DFT results

β-silicon nitride, substitutional Ti on the Si site complexed with a Si antisite on the N site (Ti_Si–Si_N), charge +3, spin 1, on the N site with 3 Si at a mean 1.74 Å, about Cs symmetry / hybrid DFT (HSE06) / integrated spin density summed over all N sites 0.14 electrons / integrated spin density summed over all Si sites 0.13 electrons / integrated spin density summed over all Ti sites 1.73 electrons
monoclinic zirconia in P21/c, substitutional Sc on the Zr site complexed with substitutional N on the O site (Sc_Zr–N_O), q = -1, S = 1/2, 4-fold coordinated O site with a mean Zr–O distance of 2.21 Å, approximate C1 symmetry / DD-PBE0 on HSE06 geometries (remark: this charge is never the stable one) / integrated spin density summed over all N sites 0.80 electrons / integrated spin density summed over all O sites 0.19 electrons / integrated spin density summed over all Sc sites 0.02 electrons / integrated spin density summed over all Zr sites -0.01 electrons